With DFT (PBE), we obtain for CsCl-type ZrOs (1 1 0) (thickness t = 9.3 Å) a mean density of states in a window of roughly ±0.2 eV centred on E_F of 0.779 states/eV per atom.
Calculations on Na4TlCl4Br (C2/m) with DFT (PBEsol) yield a lattice parameter a of 7.059 Å, a unit cell dimension b of 4.076 Å, a cell parameter along the c axis of 17.24 Å, a D_calc of 3.501 g/cm³, an average nearest-neighbor distance of 2.869 Å and a mean interatomic distance between chlorine and its 6 nearest neighbouring atoms of 2.906 Å.
Calculations on Mg(Li) in NaLiNb2O6 (R3) (substitution level 1/4) with LDA+U yield a theoretical widest DOS gap near the Fermi level E_F of 2.652 eV and a theoretical energy of the lowest unoccupied state relative to the highest occupied state of 0.000 eV.
Calculations on Fe2Co3 (0 0 1) (I4/mmm) (thickness t = 14.2 Å) with DFT (PBE) yield an average nearest-neighbor distance of 2.414 Å, an extent of the slab's atomic coordinates along the surface normal of 12.57 Å and a shortest interatomic distance of 2.370 Å.